Calculated properties

crystal & symmetry & case & functional & remark & result \\
\hline
alpha-quartz SiO2 & P3221 & Mg on Si's site next to S on O's site, charge +1, spin 1/2, about C1 symmetry, nucleus: O with 1 Si at 1.59 Å and 1 Mg at 1.86 Å, 2.53 Å from the atom with the most spin & DD-PBE0 on HSE06 geometries & this charge is never the stable one & ¹⁷O isotropic hyperfine coupling constant -50.5 MHz; A$_{dip}$(¹⁷O) (A∥ = A$_{iso}$ + 2A_dip) -17.3 MHz; electric quadrupole interaction constant eQV_zz/h of O-17 2.41 MHz; spin density integrated over the atom's Voronoi cell 0.102 electrons \\
amorphous In-Ga-Zn oxide (In:Ga:Zn = 5:1:6) & - & O atom (neighbours Ga at 1.88 Å (which has 4 O), Ga at 1.88 Å (4 O), In at 2.37 Å (5 O), In at 2.48 Å (6 O); 2.46 Å from the defect) at interstitial H (charge -1; as H on metal; nearest metals In at 1.8 Å, Ga at 2.2 Å, Zn at 2.6 Å, Zn at 2.7 Å and Ga at 2.9 Å) & DFT (r2SCAN) & not checked against measurements; a learned potential made the glass; usually not the lowest form at this charge; without the cell's charged background, about 0.2 eV higher per unit of positive charge; with the core hole its sign may differ & initial-state O 1s core-level binding energy shift relative to the O average in the defect-free film 0.55 eV; O 1s binding energy shift in the initial-state approximation, relative to the same atom without the defect -0.33 eV \\